First-principles data

[r²SCAN+U] Ni2TiO4 in Fd-3m: electron DOS effective mass = 2.4 m_e, 300 K effective density of conduction-band states NC = 9.5e+19 cm⁻³, energy separation to the next conduction band of the same spin = 0.00 eV, spin splitting between the conduction band edges = 0.66 eV, effective mass of a hole (m*h) = 1.8 m_e, hole density-of-states effective mass = 2.2 m_e
[r²SCAN] Zn2GeSe4 in I-42m: electron DOS effective mass = 0.32 m_e, 300 K effective density of conduction-band states NC = 4.5e+18 cm⁻³, ΔE to next CB = 0.98 eV, effective mass of a hole (m*h) = 0.90 m_e, hole density-of-states effective mass = 2.4 m_e, NV (300 K) = 9.1e+19 cm⁻³
[r²SCAN+rVV10] C10H6F4O4 in P21/c: electron DOS effective mass = 11 m_e, 300 K effective density of conduction-band states NC = 8.9e+20 cm⁻³, ΔE to next CB = 0.00 eV, effective mass of a hole (m*h) = 9.1 m_e, hole density-of-states effective mass = 13 m_e, NV (300 K) = 1.2e+21 cm⁻³
[r²SCAN] Rb3PuV2O8 in P-3m1: electron DOS effective mass = 3.3 m_e, 300 K effective density of conduction-band states NC = 1.5e+20 cm⁻³, energy separation to the next conduction band of the same spin = 0.00 eV, spin splitting between the conduction band edges = 0.25 eV, hole density-of-states effective mass = 22 m_e, NV (300 K) = 2.6e+21 cm⁻³
[r²SCAN] NaDyO2 in I4_1/amd: electron DOS effective mass = 0.42 m_e, 300 K effective density of conduction-band states NC = 6.9e+18 cm⁻³, ΔE to next CB = 0.04 eV, effective mass of a hole (m*h) = 0.98 m_e, hole density-of-states effective mass = 8.4 m_e, NV (300 K) = 6.2e+20 cm⁻³
[r²SCAN+rVV10] K8Bi2Te in Immm: electron DOS effective mass = 0.16 m_e, 300 K effective density of conduction-band states NC = 1.6e+18 cm⁻³, ΔE to next CB = 1.18 eV, effective mass of a hole (m*h) = 2.3 m_e, hole density-of-states effective mass = 3.9 m_e, NV (300 K) = 1.9e+20 cm⁻³
[r²SCAN+U] NiP4O11 in P-1: electron DOS effective mass = 10 m_e, 300 K effective density of conduction-band states NC = 8.1e+20 cm⁻³, energy separation to the next conduction band of the same spin = 0.00 eV, spin splitting between the conduction band edges = 0.85 eV, effective mass of a hole (m*h) = 4.4 m_e, hole density-of-states effective mass = 4.0 m_e
[r²SCAN] CaMg(TeO3)2 in C2/c: electron DOS effective mass = 3.7 m_e, 300 K effective density of conduction-band states NC = 1.8e+20 cm⁻³, ΔE to next CB = 0.00 eV, effective mass of a hole (m*h) = 2.2 m_e, hole density-of-states effective mass = 2.2 m_e, NV (300 K) = 8.4e+19 cm⁻³